trigonal ZnCsSbBr6 (P312)
functional: r²SCAN+D3(BJ)
highest Gamma-point phonon wavenumber of the calculated cell: 191.8 cm^-1

tetragonal LuSF (P4/nmm)
functional: GGA-PBEsol
highest Gamma-point phonon wavenumber of the calculated cell: 385.2 cm^-1

monoclinic Pb3SnS3Se (Cm)
functional: r²SCAN
highest Gamma-point phonon wavenumber of the calculated cell: 217.3 cm^-1

orthorhombic ordered KBr0.75Cl0.25 (Imm2)
functional: PET-OMAD-S+D3(BJ) (machine-learned potential)
highest Gamma-point phonon wavenumber of the calculated cell: 155.2 cm^-1
ΔH_mix relative to KCl (P63/mmc) and KBr (P63/mmc): 3.020 meV atom⁻¹

orthorhombic tungsten trisulfide (WS3) (Pmma)
functional: GGA-PBEsol
highest Gamma-point phonon wavenumber of the calculated cell: 537.0 cm^-1

orthorhombic TeSeO4 (C2221)
functional: SevenNet-l3i5+D3(BJ) (machine-learned potential)
highest Gamma-point phonon wavenumber of the calculated cell: 783.6 cm^-1

LiZnInSe3 (P1)
functional: GGA-PBEsol
highest Gamma-point phonon wavenumber of the calculated cell: 387.2 cm^-1

monoclinic copper scandium oxide (CuScO2) (C2/m)
functional: r²SCAN
highest Gamma-point phonon wavenumber of the calculated cell: 700.8 cm^-1

monoclinic zirconium disulfide (ZrS2) (P21/c)
functional: r²SCAN
highest Gamma-point phonon wavenumber of the calculated cell: 395.8 cm^-1

monoclinic ordered In0.5Ga0.5As0.25P0.5Sb0.25 (P2)
functional: GGA-PBEsol
highest Gamma-point phonon wavenumber of the calculated cell: 310.1 cm^-1
ΔH_mix relative to In2Ga2P3Sb (Cmm2) and In2Ga2As3Sb (Cmm2): 2.546 meV atom⁻¹

Sr2Rh3Mg (R-3m)
functional: r²SCAN
highest Gamma-point phonon wavenumber of the calculated cell: 291.5 cm^-1

trigonal Pb5SnTe6 (P-31m)
functional: r²SCAN
highest Gamma-point phonon wavenumber of the calculated cell: 108.3 cm^-1
ΔH_mix relative to PbTe (P63/mmc) and SnTe (P63/mmc): 2.130 meV atom⁻¹

trigonal Ga8AsN7 (P3m1)
functional: GGA-PBEsol
highest Gamma-point phonon wavenumber of the calculated cell: 631.6 cm^-1
ΔH_mix relative to GaN (P63mc) and GaAs (P63mc): 157.8 meV atom⁻¹

CaMg2VO4 (Cmmm)
functional: r²SCAN
remark: not the ground state
highest Gamma-point phonon wavenumber of the calculated cell: 576.9 cm^-1
maximum local spin moment: 2.348 μB
ΔH_mix relative to Mg3VO4 (Cmmm) and Ca3VO4 (Cmmm): 68.86 meV atom⁻¹

L10 PdPt
functional: MACE-MPA-0 (machine-learned potential)
highest Gamma-point phonon wavenumber of the calculated cell: 178.8 cm^-1

monoclinic Ir2SbAsTe2 (Pm)
functional: MACE-MPA-0 (machine-learned potential)
highest Gamma-point phonon wavenumber of the calculated cell: 217.5 cm^-1
ΔH_mix relative to IrAsTe (Pmn21) and IrSbTe (Pmn21): 20.42 meV atom⁻¹